Simulation summary

We ran HSEsol on a 2D sheet of boron nitride (BN) (+1.2% uniaxial strain along the shortest lattice vector) and found that its calculated smallest direct gap is 6.030 eV.